crystal	system	functional	remark	effective correlation energy U for defect charge q = +2 [eV]	effective correlation energy U for defect charge q = +1 [eV]	effective correlation energy U for defect charge q = 0 [eV]
N substituting for O near the SiO$_{2}$/GaN interfaces on both polar faces	1.2 Å into the amorphous SiO2 from interface 2, the N face, (000-1), of GaN against SiO2, at a site bonded to 2 Si	HSE06	one site in one model; includes a wider rearrangement of the stack; not converged with the cell's size; this method missed its lab check	1.14	2.19	-0.94